MnV3O8 [Cm], at 600 K by r2SCAN+U => lattice contribution to the thermal conductivity along a within one grain of size 100 nm 2.1 W/mK, phonon thermal conductivity in the b direction inside one 100 nm grain 2.8 W/mK, κL ∥ c (within one 100 nm grain) 1.6 W/mK
NaYGeO4 [Pnma], at 300 K by r2SCAN => lattice contribution to the thermal conductivity along a within one grain of size 100 nm 3.0 W/mK, phonon thermal conductivity in the b direction inside one 100 nm grain 4.3 W/mK, κL ∥ c (within one 100 nm grain) 3.4 W/mK
La2NiSnO6 [P21/c], at 300 K by r2SCAN+U => lattice contribution to the thermal conductivity along a within one grain of size 100 nm 3.1 W/mK, phonon thermal conductivity in the b direction inside one 100 nm grain 2.6 W/mK, κL ∥ c (within one 100 nm grain) 3.0 W/mK
AgSbTeO6 [P-31c], T = 300 K by r2SCAN => lattice contribution to the thermal conductivity along a within one grain of size 100 nm 4.9 W/mK, phonon thermal conductivity in the b direction inside one 100 nm grain 4.9 W/mK, κL ∥ c (within one 100 nm grain) 0.87 W/mK
AgMnSnS4 [Imma], T = 600 K by r2SCAN => lattice contribution to the thermal conductivity along a within one grain of size 100 nm 0.96 W/mK, phonon thermal conductivity in the b direction inside one 100 nm grain 1.1 W/mK, κL ∥ c (within one 100 nm grain) 0.75 W/mK
MgPd2PtO6 [Cmmm], T = 300 K by r2SCAN => lattice contribution to the thermal conductivity along a within one grain of size 100 nm 11 W/mK, phonon thermal conductivity in the b direction inside one 100 nm grain 10 W/mK, κL ∥ c (within one 100 nm grain) 15 W/mK
Ba3PtSe2 [Immm], at 300 K by r2SCAN+rVV10 => lattice contribution to the thermal conductivity along a within one grain of size 100 nm 2.5 W/mK, phonon thermal conductivity in the b direction inside one 100 nm grain 3.1 W/mK, κL ∥ c (within one 100 nm grain) 2.2 W/mK
AlSnO3 [P-31m], T = 600 K by r2SCAN => lattice contribution to the thermal conductivity along a within one grain of size 100 nm 6.6 W/mK, phonon thermal conductivity in the b direction inside one 100 nm grain 6.6 W/mK, κL ∥ c (within one 100 nm grain) 3.1 W/mK
CaAlB3O7 [Cmme], at 600 K by r2SCAN => lattice contribution to the thermal conductivity along a within one grain of size 100 nm 4.7 W/mK, phonon thermal conductivity in the b direction inside one 100 nm grain 5.5 W/mK, κL ∥ c (within one 100 nm grain) 4.2 W/mK
Rb2Co3S4 [Ibam], T = 300 K by r2SCAN => lattice contribution to the thermal conductivity along a within one grain of size 100 nm 2.0 W/mK, phonon thermal conductivity in the b direction inside one 100 nm grain 1.9 W/mK, κL ∥ c (within one 100 nm grain) 1.1 W/mK
PrCrTeO6 [P-31c], T = 300 K by r2SCAN+U => lattice contribution to the thermal conductivity along a within one grain of size 100 nm 6.0 W/mK, phonon thermal conductivity in the b direction inside one 100 nm grain 6.0 W/mK, κL ∥ c (within one 100 nm grain) 4.7 W/mK
ScSbSe3 [P2_1/m], T = 600 K by r2SCAN+rVV10 => lattice contribution to the thermal conductivity along a within one grain of size 100 nm 1.5 W/mK, phonon thermal conductivity in the b direction inside one 100 nm grain 2.4 W/mK, κL ∥ c (within one 100 nm grain) 0.34 W/mK
CaGaB3O7 [Cmme], T = 600 K by r2SCAN => lattice contribution to the thermal conductivity along a within one grain of size 100 nm 4.1 W/mK, phonon thermal conductivity in the b direction inside one 100 nm grain 5.1 W/mK, κL ∥ c (within one 100 nm grain) 3.1 W/mK
BaSrGa4O8 [Imm2], T = 300 K by r2SCAN => lattice contribution to the thermal conductivity along a within one grain of size 100 nm 1.8 W/mK, phonon thermal conductivity in the b direction inside one 100 nm grain 1.8 W/mK, κL ∥ c (within one 100 nm grain) 1.7 W/mK
BaY2O4 [Cmcm], T = 300 K by r2SCAN => lattice contribution to the thermal conductivity along a within one grain of size 100 nm 7.4 W/mK, phonon thermal conductivity in the b direction inside one 100 nm grain 3.2 W/mK, κL ∥ c (within one 100 nm grain) 3.5 W/mK
LiTbO2 [Pnma], at 300 K by r2SCAN => lattice contribution to the thermal conductivity along a within one grain of size 100 nm 3.0 W/mK, phonon thermal conductivity in the b direction inside one 100 nm grain 5.1 W/mK, κL ∥ c (within one 100 nm grain) 2.5 W/mK